r²SCAN predicts that ZrTi2Ru (space group Immm) has a σ_abs/V for a small spherical nanoparticle in water at λ = 400–700 nm of 12 μm²/μm³ and a σ_abs/V for a small spherical nanoparticle in water at λ = 700–1350 nm of 3.8 μm²/μm³.
r²SCAN predicts that PdPt₃Si₂ (space group #26) has a σ_abs/V for a small spherical nanoparticle in water at λ = 400–700 nm of 14 μm²/μm³ and a σ_abs/V for a small spherical nanoparticle in water at λ = 700–1350 nm of 4.0 μm²/μm³.
r²SCAN gives Sc4Pd3Sn (space group R-3m) a σ_abs/V for a small spherical nanoparticle in water at λ = 400–700 nm of 23 μm²/μm³ and a σ_abs/V for a small spherical nanoparticle in water at λ = 700–1350 nm of 7.8 μm²/μm³.
r²SCAN predicts that MgAu₇ (space group #139) has a σ_abs/V for a small spherical nanoparticle in water at λ = 400–700 nm of 29 μm²/μm³ and a σ_abs/V for a small spherical nanoparticle in water at λ = 700–1350 nm of 1.5 μm²/μm³.